Calculated properties

At the vdW-DF2 level, triclinic Au3Sn3BiSb2 (#1) (remark: doubtful: it includes the strain energy of another functional's geometry) shows an energy of mixing from AuSnSb and AuSnBi in the R3 structure of -0.427 meV/atom.